potassium chlorostannate [#225]
functional: GW (G0W0@PBE)
calculated lowest direct band-gap energy E_dir: 4.678 eV

FeNiTe2 [#164], (10-10) in-plane biaxial strain of -4.5%
functional: PBE
density of states within about 0.2 eV of the Fermi energy: 0.876 states/eV per atom
average electron speed at the Fermi level: 3.252 10⁵ m/s

Ti3VO8 [#71]
functional: PBE
remark: doubtful
density of states within about 0.4 eV of the Fermi energy: 0.280 states/eV per atom
spin polarisation of the electronic states near the Fermi level: 90.41 %

NiSbSe4 [#10]
functional: PET-OMat-S (machine-learned potential)
remark: doubtful: it relaxed to a cell whose proportions differ from the given one's by over 8%
G_VRH: 10.89 GPa
polycrystalline Young's modulus (Hill): 28.46 GPa

Zr3W2Si3 [#193], sheared by +3.6% between the [11-20] and [1-100] axes
functional: PBEsol
density of states within about 0.4 eV of the Fermi energy: 0.531 states/eV per atom
strain energy per atom: 5.217 meV/atom
stress in shear: 2.962 GPa

Hf3Nb2S10 [#139]
functional: PBEsol
density of states within about 0.4 eV of the Fermi energy: 0.677 states/eV per atom

K2AuAs [#63], (001) in-plane biaxial strain of -1%
functional: PBE
conduction-band effective mass: 0.29 mₑ

anhydrous calcium sulfate [#216], uniaxial strain ∥ [001]: -0.5%
functional: PBEsol
D_calc: 1.495 g/cm³
nearest-neighbor distance averaged over all atoms: 1.595 Å
shortest S nearest-neighbour distance: 1.477 Å
maximum first-shell S–neighbour separation r_max: 1.477 Å
⟨ε⊥⟩: 0.235 %
measured: unstrained CaSO4 (CaSO4 II (anhydrite), Cmcm): density = 2.96 g/cm³

Nb2CN [#156], [1-100] axis strained by -3%, remaining dimensions unchanged
functional: PBE
nearest-neighbor distance averaged over all atoms: 2.015 Å
shortest N nearest-neighbour distance: 2.013 Å
maximum first-shell N–neighbour separation r_max: 2.103 Å

Co6ZnGeC2 [#123], (001) in-plane biaxial strain of +1.6%
functional: PET-OMAD-S (machine-learned potential)
atomic volume: 10.2 Å³ per atom

W2V3C5 [I-4m2], on the lattice of W2Si3C5
functional: LDA
density of states within about 0.2 eV of the Fermi energy: 0.594 states/eV per atom

In4Ga4S3Se5 [P3m1], +2.25% shear strain between [1-100] and [0001]
functional: RPBE+D3
remark: doubtful
harmonic mean of the directional hole effective masses: 0.278 mₑ

BeZn3Te4 [#156]
functional: SevenNet-0 (machine-learned potential)
atomic volume: 27.8 Å³ per atom

H2SnMoO6 [#148]
functional: r2SCAN
remark: doubtful
conduction-band effective mass: 1.12 mₑ

ZrTiSe4 [P2/m], +3% biaxial strain in the (100) plane
functional: PBE+D3(BJ)
a: 5.842 Å
b lattice parameter: 3.721 Å
unit-cell parameter c: 6.453 Å
D_calc: 5.385 g/cm³
nearest-neighbor distance averaged over all atoms: 2.606 Å
shortest Zr nearest-neighbour distance: 2.685 Å

CsCrS2 [#166]
functional: PBEsol
incompressibility: 60 GPa

HfTiSO [#156]
functional: PBEsol
lowest zone-center optical phonon frequency (negative if imaginary): 166.1 cm-1

Co2NiCu [Pmm2], -1.2% biaxial strain in the (001) plane
functional: PBEsol
maximum first-shell Ni–neighbour separation r_max: 2.474 Å
(001) out-of-plane strain: 1.072 %

Fe3Co3Pd2Ni4 [#8]
functional: SevenNet-l3i5 (machine-learned potential)
atomic volume: 11.6 Å³ per atom

ordered Mg0.75Zn0.25O [#221], [111] axis strained by +2.4%, remaining dimensions unchanged
functional: PBE
calculated energy band gap: 2.19 eV

Cu3Au-type MnNi3
functional: PBEsol
magnetization M: 1.13 μB/atom
measured: saturation moment per atom = 1.1 μB (Cu3Au(L1_2) type, ordered, extrapolated to 0 K, highest reported value)

Cs2Pb2Cl3I3 [#115], under 1.5 GPa
functional: r²SCAN+rVV10
atomic volume: 40.5 Å³ per atom

Ta2NbVC3 [R3m], at 10 GPa
functional: PBEsol
atomic volume: 11.2 Å³ per atom

SnHfSiO6 [P2]
functional: PBE
shortest Hf nearest-neighbour distance: 1.938 Å
maximum first-shell Hf–neighbour separation r_max: 1.941 Å